Computed values

Q: What does r2SCAN+rVV10 give for Rb$_{2}$K$_{7}$Cl$_{9}$ (Amm2, no. 38)?
A: The energy of formation is -2.22 eV per atom.

Q: What does DFT (PBE) give for A15 niobium-tin (Pm-3n, no. 223)?
A: The density is 8.77 g/cm³, the energy above competing phases is -90 meV/atom, the cohesive energy is 6.21 eV/atom and the states at Fermi level is 1.91 per eV per atom.
Experiment gives it a density of 8.92 g/cm³ (Cr3Si type, from X-ray cell, X-ray density).

Q: What does r2SCAN+rVV10 give for Lu$_{3}$ScTe$_{6}$ (C2/m, no. 12)?
A: The energy of formation is -1.47 eV per atom.

Task: estimate the r2SCAN+rVV10 result for Fe$_{5}$Nb$_{2}$O$_{12}$ (R3, no. 146).
Answer: volume 10.9 Å³ per atom